crystal & space group & system & theory & remark & result & measured \\
\hline
Sr2PtCoSi2 & P-4m2 & - & HSE12s & - & theoretical energy band gap 0.0 eV & - \\
C6F15P & R-3 & under 1.5 GPa pressure & MGGAC & - & theoretical lowest direct bandgap 5.681 eV & - \\
Ba2ZnAl & Imm2 & ε_biax = -1.5% in the (100) plane & DFT-r2SCAN & doubtful: the k-mesh, or the interpolation on it, may be too coarse & d_min(Zn–first shell) 2.559 Å; maximum distance from Zn to its first-shell neighbors 2.559 Å; strain perpendicular to the (100) plane 0.795 % & - \\
HfRh5 & Cmmm & - & RPA@r2SCAN & - & ΔH_f -0.5 eV atom⁻¹ & - \\
SrCaMg4O6 & C2/m & ε_biax = +0.5% in the (001) plane & MS2 & - & theoretical lowest direct bandgap 3.664 eV & - \\
LiCrSe2 & R-3m & - & WC & - & ΔH_f -0.8 eV atom⁻¹ & - \\
Ag3CuSe2 & R32 & ε_biax = -1.5% in the (11-20) plane & DFT-HSE06 & - & theoretical lowest direct bandgap 0.779 eV; total energy per atom referenced to zero strain 2.647 meV per atom; average in-plane normal stress (+ tensile, − compressive) -1.326 GPa & - \\
LuBiH2O2S2 & Pm & - & DFT-HSE06 & doubtful & hole effective mass (harmonic mean over directions) 0.363 m0 & - \\
Ti4IrCo & P4/mmm & applied [100]–[001] shear of +3.6% & DFT-PBEsol & doubtful & largest atomic spin magnetic moment 0.289 μ_B & - \\
Ag3Cu3Al & R3m & - & SevenNet-l3i5 (machine-learned potential) & - & arithmetic mean of the Voigt and Reuss shear moduli 29.15 GPa; Young's modulus E in the Hill approximation 79.85 GPa; elastic constant C11 147.6 GPa; elastic constant C12 82.52 GPa; elastic constant C13 74.88 GPa; elastic constant C33 159.0 GPa & - \\
AsCl3 (arsenic trichloride) & R-3 & - & DFT (LDA) & without LO-TO splitting & ω_max(Γ) 324 1/cm & - \\
Y4AuHg & P4/mmm & - & DFT-PBEsol & - & theoretical energy band gap 0.0 eV & - \\
Zr2S3 & C2/m & uniaxial strain ε = -2.25% along [100] & GFN1-xTB (tight binding) & - & density of states N(E) averaged over approximately E_F ± 0.2 eV 2.682 states/eV per atom; total energy per atom referenced to zero strain 1.880 meV per atom; longitudinal stress in uniaxial tension (+) or compression (−) -1.308 GPa & - \\
Ti3HfC4 & Cmmm & -1% biaxial strain in the (001) plane & optB88-vdW & - & density of states N(E) averaged over approximately E_F ± 0.2 eV 0.149 states/eV per atom & - \\
hexagonal yttrium oxide & P-3m1 & uniaxial strain ε = -1.2% along [1-100] & DFT-PBEsol & - & theoretical lowest direct bandgap 4.526 eV & unstrained Y2O3 (Ia-3): band gap 5.6 eV (approximate) \\
VHfCN & R3m & uniaxial strain ε = -1.5% along [1-100] & rev-vdW-DF2 & - & theoretical energy band gap 0.0 eV & - \\